Formula & Theory & Remark & Vibrational thermal conductivity at 100 K in the Allen–Feldman model [W m⁻¹ K⁻¹] & Vibrational thermal conductivity at 150 K in the Allen–Feldman model [W m⁻¹ K⁻¹] & Vibrational thermal conductivity at 200 K in the Allen–Feldman model [W m⁻¹ K⁻¹] & Vibrational thermal conductivity at 250 K in the Allen–Feldman model [W m⁻¹ K⁻¹] & Vibrational thermal conductivity at 400 K in the Allen–Feldman model [W m⁻¹ K⁻¹] & Vibrational thermal conductivity at 500 K in the Allen–Feldman model [W m⁻¹ K⁻¹] \\
\hline
Se$_{7}$Sn$_{15}$Te$_{78}$ glass & r2SCAN+rVV10 & a learned potential made the glass; this method failed its lab check; its conductivities tend to be low & 0.136 & 0.141 & 0.142 & 0.143 & 0.144 & 0.145 \\